Within HSE06, neutral antisite Cd on the Zn sublattice (Cd<sub>Zn</sub>) (site 4 of 5) in Zn<sub>5</sub>CdS<sub>2</sub>Se<sub>4</sub> (space group P3m1) (36-atom cell, from the pure elements) is found to have a defect formation enthalpy ΔH<sub>f</sub> of 0.4 eV.
Within r2SCAN, Al<sub>2</sub>MoTi<sub>3</sub>(11-20) (space group P-3m1) (8.9 Å film) is found to have a specific surface energy of 2.3 J/m².
Within r2SCAN, VHfO<sub>4</sub> (space group Pmc2<sub>1</sub>) is found to have a ρ of 4.554 g/cm3, an average nearest-neighbour interatomic distance of 1.853 Å, a unit-cell edge length a of 3.855 Å, a b lattice parameter of 9.109 Å, a unit-cell parameter c of 6.093 Å and a Hf–neighbour distance averaged over the 5 closest atoms of 2.003 Å.
Within SevenNet-l3i5+D3(BJ) (machine-learned potential), a sheet of Re<sub>2</sub>ZnO<sub>8</sub> (space group P-3m1) (1 layer) is found to have a ΔE<sub>f</sub> of -1.5 eV atom⁻¹.
SnRhRuY(110) (space group F-43m) (4.6 Å film) was studied in r2SCAN (remark: doubtful), where its density of states within about 0.2 eV of the Fermi energy equals 0.675 states/eV per atom.
A (110) film of ThIrBi (about 7 Å thick, with Sc for the outermost Th) was studied in HSEsol (remark: doubtful: this k-mesh is coarse for a metal), where its work function Φ equals 4.0 eV.
Within HSE06, AgCa<sub>2</sub>(100) (space group I4/mcm) (14.8 Å film) is found to have a calculated band-gap energy of 0.0 eV.
Within PBEsol, AlRu<sub>2</sub>P(100) (space group Cmcm) (4.6 Å film) is found to have a density of states within about 0.2 eV of the Fermi energy of 0.894 states/eV per atom.
Within MACE-MPA-0 (machine-learned potential), B incorporated on the C sublattice (B<sub>C</sub>) (site 2 of 5) in Si<sub>8</sub>C<sub>7</sub>Ge (space group Pmm2) (1 in 14) is found to have a substitution energy E<sub>sub</sub> of 0.9 eV.
Within HSE06, Pb incorporated on the Ga sublattice (Pb<sub>Ga</sub>) in GaScSr<sub>2</sub>O<sub>5</sub> (space group Cm) (1 in 4) is found to have a calculated maximum bandgap in the neighbourhood of the Fermi energy of 2.151 eV, a calculated ε(lowest unoccupied) − ε(highest occupied) of 1.326 eV, a net magnetic moment of the simulation cell (spin only) of 1 Bohr magnetons and a largest atomic spin magnetic moment of 0.188 Bohr magnetons.
Within r2SCAN, In<sub>2</sub>AgMnSe<sub>3</sub>S (space group Cm) (remark: doubtful: it includes the strain energy of another functional's geometry) is found to have a ΔE<sub>f</sub> of -0.6 eV atom⁻¹.
Within HISS+SOC, SnCsFBr<sub>2</sub> (space group P2<sub>1</sub>/m) is found to have a calculated band-gap energy of 3.9 eV.
CuPt<sub>3</sub>Mn(001) (space group Cmcm) (7.7 Å film) was studied in HSE12s (remark: not the ground state), where its density of states within about 0.2 eV of the Fermi energy equals 0.327 states/eV per atom, its spin polarization P close to the Fermi level equals -0.21 % and its largest atomic spin magnetic moment equals 4.631 Bohr magnetons.
A (010) film of Fe<sub>2</sub>C (about 10 Å thick) was studied in r2SCAN, where its magnetization M equals 1.3 μB/atom.
A neutral Mn vacancy defect (Va<sub>Mn</sub>) in Mn<sub>4</sub>VZr (space group F-43m) (24-atom cell, from the pure elements) was studied in r2SCAN (remark: doubtful), where its defect formation enthalpy ΔH<sub>f</sub> equals 2.0 eV.
LaBaSi<sub>2</sub> (space group Cmcm) was studied in HSE06, where its V/N equals 29 Å^3/atom.
BaCaPdO3 (space group C2/c) was studied in r2SCAN, where its ρ equals 5.918 g/cm3, its average nearest-neighbour interatomic distance equals 2.173 Å, its unit-cell edge length a equals 5.392 Å, its b lattice parameter equals 12.81 Å, its unit-cell parameter c equals 5.426 Å and its conventional unit-cell parameter β equals 96.71 °.
Te incorporated on the Se sublattice (Te<sub>Se</sub>) in a sheet of HfSe<sub>2</sub> (1 in 32) was studied in r2SCAN, where its EA equals 4.9 eV.
Zn<sub>3</sub>MgCu<sub>4</sub>Au (space group Fmm2) was studied in WC (remark: doubtful: it includes the strain energy of another functional's geometry), where its mixing energy relative to AuCu<sub>4</sub>Zn<sub>4</sub> and AuCu<sub>4</sub>Mg<sub>4</sub> in the I4/mmm structure equals -11.33 meV per atom.
InScS<sub>3</sub> (space group Cmc2<sub>1</sub>) was studied in TM, where its electron effective mass m* equals 1.24 m_e.
A neutral Ba vacancy in BaIrGa2 (space group P63/mmc) (32-atom cell, from the pure elements) was studied in HSE06 (remark: doubtful: it includes the strain energy of another functional's geometry), where its defect formation enthalpy ΔH<sub>f</sub> equals 2.4 eV.
K2ScRuO6 (space group Fm-3m) was studied in mBEEF, where its density of states within about 0.4 eV of the Fermi energy equals 0.415 states/eV per atom.
Within HSE06, Ni<sub>5</sub>Pt<sub>4</sub>Ir (space group P4/mmm) (remark: doubtful: it includes the strain energy of another functional's geometry) is found to have a ΔE<sub>f</sub> of -0.3 eV atom⁻¹.
Fe3Ni4Al (space group I4/mmm) was studied in MACE-MPA-0 (machine-learned potential), where its V/N equals 12 Å^3/atom.
A neutral Mg-on-In antisite in MgPd3In3 (space group R-3m) (28-atom cell) was studied in PBEsol, where its density of states within about 0.4 eV of the Fermi energy equals 0.393 states/eV per atom.
Within r2SCAN, a neutral H interstitial in TaMoCo5Al (space group Amm2) (32-atom cell) (remark: doubtful) is found to have a largest atomic shift in the host crystal of 0.132 Å.
Within TM, Pb substituting for Al in Ti3Al (space group I4/mmm) (1 in 9) is found to have a density of states within about 0.4 eV of the Fermi energy of 1.084 states/eV per atom.
Within PBEsol, WCa<sub>2</sub>O<sub>5</sub> (space group C2) (remark: doubtful) is found to have a harmonic mean of the directional hole effective masses of 2.318 m_e.
Within LDA+U, spinel VMg<sub>2</sub>O<sub>4</sub> is found to have a density of states within about 0.4 eV of the Fermi energy of 0.345 states/eV per atom, a spin polarization P close to the Fermi level of 100 % and a largest atomic spin magnetic moment of 1.127 Bohr magnetons.
Within HSE06, Co<sub>4</sub>Mo<sub>3</sub>NbSi<sub>4</sub> (space group Pm) is found to have a calculated band-gap energy of 0.0 eV.
A sheet of ZrHf<sub>3</sub>S<sub>8</sub> was studied in WC, where its EA equals 5.2 eV.
Within OFR2, Sr incorporated on the Ca sublattice (Sr<sub>Ca</sub>) in In<sub>9</sub>LaCa<sub>2</sub> (space group P4/mmm) (1 in 4) (remark: doubtful: it includes the strain energy of another functional's geometry) is found to have a substitution energy E<sub>sub</sub> of 0.1 eV.